Computed values

At the MACE-MPA-0 (machine-learned potential) level, the (11-20) surface of NiAs-type CrSb [P63/mmc] (3.9 Å film) shows a surface energy of 0.78 J/m2.
At the DFT (r2SCAN) level, the (010) facet of BeHgZnTe₃ [Cm, No. 8] (4.3 Å film) shows a surface energy of 0.21 J/m2.
At the DFT (PBE) level, the (100) facet of CoAgAl [I4mm, No. 107] (7.3 Å film) shows a surface energy of 1.80 J/m2.
According to PET-OMat-S (machine-learned potential), the (010) surface of Zr2NiZnAl2 [C2/m] (7.6 Å film) has a surface energy of 1.71 J/m2.
According to r²SCAN+rVV10, the (11-20) surface of CoNi [R-3m] (6.1 Å film) (remark: doubtful: it includes the strain energy of another functional's geometry) has a surface energy of 2.80 J/m2.
At the DFT (r2SCAN) level, the (001) facet of orthorhombic manganese monophosphide (11.7 Å film) (remark: doubtful: it includes the strain energy of another functional's geometry) shows a surface energy of 1.65 J/m2.
According to PET-OMAD-S (machine-learned potential), the (112̄0) facet of ZrTiC₂ [R3̄m, No. 166] (4.8 Å film) has a surface energy of 3.63 J/m2.
At the r²SCAN+rVV10 level, the (001) facet of NaCl-type thorium monoantimonide (18.9 Å film) shows a surface energy of 0.82 J/m2.
According to PW91, the (112̄0) facet of wurtzite indium(III) nitride [P6₃mc, No. 186] (5.4 Å film) (remark: doubtful: it includes the strain energy of another functional's geometry) has a surface energy of 1.32 J/m2.
At the DFT (PBE) level, the (101̄0) facet of PdNiBi₂ [P3̄m1, No. 164] (11.0 Å film) shows a surface energy of 0.64 J/m2.
According to SevenNet-l3i5 (machine-learned potential), the (100) facet of zirconium titanate [I4̄m2, No. 119] (5.9 Å film) has a surface energy of 0.66 J/m2.
At the DFT (PBEsol) level, the (11-20) surface of SrAlGe [P-6m2] (10.7 Å film) shows a surface energy of 0.91 J/m2.